DFT results

Zr3NiP2 (#62) was studied in r2SCAN meta-GGA, where its elongation of the equilibrium shape equals 1.04, its flatness of the equilibrium shape equals 1.07, its share of the equilibrium shape on its main form of face equals 33 %, its mean surface energy of the equilibrium shape equals 1.823 J/m², its formation energy of a 5 nm particle equals -0.999 eV per atom and its sphericity of the equilibrium shape equals 0.94. In7AlP8 (F-43m) was studied in r2SCAN+rVV10, where its elongation of the equilibrium shape equals 1, its flatness of the equilibrium shape equals 1, its share of the equilibrium shape on its main form of face equals 91 %, its mean surface energy of the equilibrium shape equals 0.89 J/m², its formation energy of a 5 nm particle equals -0.210 eV per atom and its sphericity of the equilibrium shape equals 0.924. NiAs-type NiTe (#194) was studied in r2SCAN+rVV10 (remark: with most of the surface rearranged), where its elongation of the equilibrium shape equals 1.18, its flatness of the equilibrium shape equals 1, its share of the equilibrium shape on its main form of face equals 99 %, its mean surface energy of the equilibrium shape equals 0.473 J/m², its formation energy of a 5 nm particle equals -0.102 eV per atom and its sphericity of the equilibrium shape equals 0.89. Within r2SCAN meta-GGA, Zr3SiO8 (#121) is found to have an elongation of the equilibrium shape of 1, a flatness of the equilibrium shape of 1.09, a share of the equilibrium shape on its main form of face of 29 %, a mean surface energy of the equilibrium shape of 1.523 J/m², a formation energy of a 5 nm particle of -3.407 eV per atom and a sphericity of the equilibrium shape of 0.96. Ti4CuO2 (#63) was studied in r2SCAN meta-GGA, where its elongation of the equilibrium shape equals 1.05, its flatness of the equilibrium shape equals 1.036, its share of the equilibrium shape on its main form of face equals 31 %, its mean surface energy of the equilibrium shape equals 1.87 J/m², its formation energy of a 5 nm particle equals -1.482 eV per atom and its sphericity of the equilibrium shape equals 0.94. MnFe5Al6 (#65) was studied in r2SCAN meta-GGA, where its elongation of the equilibrium shape equals 1.093, its flatness of the equilibrium shape equals 1.01, its mean surface energy of the equilibrium shape equals 1.72 J/m², its formation energy of a 5 nm particle equals -0.082 eV per atom and its sphericity of the equilibrium shape equals 0.90. Within r2SCAN+rVV10, wurtzite HgS (P63mc) is found to have an elongation of the equilibrium shape of 1.61, a flatness of the equilibrium shape of 1, a mean surface energy of the equilibrium shape of 0.333 J/m², a formation energy of a 5 nm particle of -0.128 eV per atom and a sphericity of the equilibrium shape of 0.92. Within r2SCAN meta-GGA, LuMoO4 (#15) is found to have an elongation of the equilibrium shape of 1.06, a flatness of the equilibrium shape of 1.35, a share of the equilibrium shape on its main form of face of 22 %, a mean surface energy of the equilibrium shape of 1.06 J/m², a formation energy of a 5 nm particle of -2.787 eV per atom and a sphericity of the equilibrium shape of 0.927. Within r2SCAN meta-GGA, EuAuIn2 (#63) is found to have an elongation of the equilibrium shape of 1.09, a flatness of the equilibrium shape of 1.06, a share of the equilibrium shape on its main form of face of 30 %, a mean surface energy of the equilibrium shape of 0.778 J/m², a formation energy of a 5 nm particle of -0.505 eV per atom and a sphericity of the equilibrium shape of 0.96. Within r2SCAN meta-GGA, Sr2ZnO3 (#15) is found to have an elongation of the equilibrium shape of 1.09, a flatness of the equilibrium shape of 1.218, a share of the equilibrium shape on its main form of face of 25 %, a mean surface energy of the equilibrium shape of 0.91 J/m², a formation energy of a 5 nm particle of -2.423 eV per atom and a sphericity of the equilibrium shape of 0.92. Li6TlPb (#166) was studied in r2SCAN+rVV10, where its elongation of the equilibrium shape equals 1, its flatness of the equilibrium shape equals 1, its mean surface energy of the equilibrium shape equals 0.719 J/m², its formation energy of a 5 nm particle equals -0.212 eV per atom and its sphericity of the equilibrium shape equals 0.96. Li2Ta3N5 (C2/m) was studied in r2SCAN meta-GGA, where its elongation of the equilibrium shape equals 1.06, its flatness of the equilibrium shape equals 1.01, its share of the equilibrium shape on its main form of face equals 22 %, its mean surface energy of the equilibrium shape equals 1.308 J/m², its formation energy of a 5 nm particle equals -1.186 eV per atom and its sphericity of the equilibrium shape equals 0.87. Within r2SCAN meta-GGA, clinopyroxene ZnSiO3 (#15) is found to have an elongation of the equilibrium shape of 1.43, a flatness of the equilibrium shape of 1.18, a share of the equilibrium shape on its main form of face of 23 %, a mean surface energy of the equilibrium shape of 1.08 J/m², a formation energy of a 5 nm particle of -2.364 eV per atom and a sphericity of the equilibrium shape of 0.91. Zr2Ir (#140) was studied in r2SCAN meta-GGA, where its elongation of the equilibrium shape equals 1.06, its flatness of the equilibrium shape equals 1, its share of the equilibrium shape on its main form of face equals 35.3 %, its mean surface energy of the equilibrium shape equals 1.91 J/m², its formation energy of a 5 nm particle equals -0.432 eV per atom and its sphericity of the equilibrium shape equals 0.97. Within r2SCAN meta-GGA, SmMg2Si2 (#123) is found to have an elongation of the equilibrium shape of 1.06, a flatness of the equilibrium shape of 1, a mean surface energy of the equilibrium shape of 1.01 J/m², a formation energy of a 5 nm particle of -0.304 eV per atom and a sphericity of the equilibrium shape of 0.92. Within r2SCAN meta-GGA, τ-boride Ni21Sn2B6 is found to have an elongation of the equilibrium shape of 1, a flatness of the equilibrium shape of 1, a mean surface energy of the equilibrium shape of 2.26 J/m², a formation energy of a 5 nm particle of -0.087 eV per atom and a sphericity of the equilibrium shape of 0.96. ZrNiSi (Pnma) was studied in r2SCAN meta-GGA, where its elongation of the equilibrium shape equals 1.05, its flatness of the equilibrium shape equals 1.051, its share of the equilibrium shape on its main form of face equals 22 %, its mean surface energy of the equilibrium shape equals 2.18 J/m², its formation energy of a 5 nm particle equals -0.681 eV per atom and its sphericity of the equilibrium shape equals 0.95. AgAsS2 (R-3) was studied in r2SCAN+rVV10, where its elongation of the equilibrium shape equals 1, its flatness of the equilibrium shape equals 1.427, its share of the equilibrium shape on its main form of face equals 66 %, its mean surface energy of the equilibrium shape equals 0.37 J/m², its formation energy of a 5 nm particle equals -0.111 eV per atom and its sphericity of the equilibrium shape equals 0.89. Na2Ti2Sb2O (I4/mmm) was studied in r2SCAN meta-GGA, where its elongation of the equilibrium shape equals 1, its flatness of the equilibrium shape equals 2.84, its share of the equilibrium shape on its main form of face equals 56 %, its mean surface energy of the equilibrium shape equals 0.457 J/m², its formation energy of a 5 nm particle equals -1.165 eV per atom and its sphericity of the equilibrium shape equals 0.78. Within r2SCAN+rVV10, Sc6Sb5Te (#12) is found to have an elongation of the equilibrium shape of 1, a flatness of the equilibrium shape of 1, a mean surface energy of the equilibrium shape of 0.697 J/m², a formation energy of a 5 nm particle of -1.026 eV per atom and a sphericity of the equilibrium shape of 0.81. Within r2SCAN meta-GGA, Bi2Ta6O19 (#193) is found to have an elongation of the equilibrium shape of 1.2, a flatness of the equilibrium shape of 1, a mean surface energy of the equilibrium shape of 0.973 J/m² and a formation energy of a 5 nm particle of -2.547 eV per atom. Within r2SCAN meta-GGA, infinite-layer LaNiO2 is found to have an elongation of the equilibrium shape of 1, a flatness of the equilibrium shape of 1.291, a share of the equilibrium shape on its main form of face of 36 %, a mean surface energy of the equilibrium shape of 1.19 J/m², a formation energy of a 5 nm particle of -2.329 eV per atom and a sphericity of the equilibrium shape of 0.95. Within r2SCAN meta-GGA, Lu2WO6 (P2/c) is found to have an elongation of the equilibrium shape of 1.03, a flatness of the equilibrium shape of 1.048, a share of the equilibrium shape on its main form of face of 42 %, a mean surface energy of the equilibrium shape of 1.08 J/m², a formation energy of a 5 nm particle of -3.174 eV per atom and a sphericity of the equilibrium shape of 0.89. Within r2SCAN+rVV10, Bi8Te9 (#166) is found to have an elongation of the equilibrium shape of 1, a flatness of the equilibrium shape of 2.89, a share of the equilibrium shape on its main form of face of 58 %, a mean surface energy of the equilibrium shape of 0.30 J/m², a formation energy of a 5 nm particle of -0.136 eV per atom and a sphericity of the equilibrium shape of 0.76. Within r2SCAN meta-GGA, Zr4C3N (R-3m) is found to have an elongation of the equilibrium shape of 1, a flatness of the equilibrium shape of 1, a share of the equilibrium shape on its main form of face of 99 %, a mean surface energy of the equilibrium shape of 1.657 J/m², a formation energy of a 5 nm particle of -1.080 eV per atom and a sphericity of the equilibrium shape of 0.81. Within r2SCAN meta-GGA, La3Al5O12 (#230) (remark: with most of the surface rearranged) is found to have an elongation of the equilibrium shape of 1, a flatness of the equilibrium shape of 1, a share of the equilibrium shape on its main form of face of 90 %, a mean surface energy of the equilibrium shape of 1.22 J/m², a formation energy of a 5 nm particle of -3.353 eV per atom and a sphericity of the equilibrium shape of 0.926. Within r2SCAN meta-GGA, Bi2Mn2O7 (Fd-3m) is found to have an elongation of the equilibrium shape of 1, a flatness of the equilibrium shape of 1, a mean surface energy of the equilibrium shape of 0.699 J/m², a formation energy of a 5 nm particle of -1.586 eV per atom and a sphericity of the equilibrium shape of 0.94. Mn6Si2B (#189) was studied in r2SCAN meta-GGA, where its elongation of the equilibrium shape equals 1, its flatness of the equilibrium shape equals 1.02, its share of the equilibrium shape on its main form of face equals 39 %, its mean surface energy of the equilibrium shape equals 1.956 J/m², its formation energy of a 5 nm particle equals -0.126 eV per atom and its sphericity of the equilibrium shape equals 0.96. LaAsS (#62) was studied in r2SCAN meta-GGA, where its elongation of the equilibrium shape equals 1.05, its flatness of the equilibrium shape equals 1.29, its share of the equilibrium shape on its main form of face equals 47 %, its mean surface energy of the equilibrium shape equals 0.673 J/m², its formation energy of a 5 nm particle equals -1.766 eV per atom and its sphericity of the equilibrium shape equals 0.90. Ba2HoTaO6 (I4/m) was studied in r2SCAN meta-GGA, where its elongation of the equilibrium shape equals 1.05, its flatness of the equilibrium shape equals 1, its share of the equilibrium shape on its main form of face equals 26 %, its mean surface energy of the equilibrium shape equals 1.25 J/m², its formation energy of a 5 nm particle equals -3.349 eV per atom and its sphericity of the equilibrium shape equals 0.93. Within r2SCAN+rVV10, Y4As3Se (#139) is found to have an elongation of the equilibrium shape of 1.04, a flatness of the equilibrium shape of 1, a mean surface energy of the equilibrium shape of 0.868 J/m², a formation energy of a 5 nm particle of -1.750 eV per atom and a sphericity of the equilibrium shape of 0.81. Within r2SCAN meta-GGA, GdMn3V4O12 (#204) (remark: with most of the surface rearranged) is found to have an elongation of the equilibrium shape of 1, a flatness of the equilibrium shape of 1, a mean surface energy of the equilibrium shape of 1.388 J/m², a formation energy of a 5 nm particle of -2.509 eV per atom and a sphericity of the equilibrium shape of 0.98.